- ordered MgSe₀.₅S₀.₅ [R3̄m], (101̄7) face: r²SCAN+rVV10 (remark: may be polar) E_surf 0.95 J m-2
- InTaO₃ (indium tantalum oxide) [R3m]: r²SCANh electronic dielectric constant 6.65, minimum optical phonon frequency at q = 0 84 1/cm, highest Γ-point phonon frequency including LO–TO splitting 680 1/cm